DFT results

compound  symmetry  theory  result
Fe₃Li₄F₁₂  P1  r2SCAN+U  energy relative to competing phases 29 meV atom⁻¹
NaCrGe2O6  C2/c  r2SCAN meta-GGA  formation enthalpy -2.0 eV atom⁻¹
Ge  R-3m  r2SCAN meta-GGA  net magnetization 0.0 μB per atom
NiAgF₄  P2₁/c  r2SCAN+U  formation enthalpy -1.8 eV atom⁻¹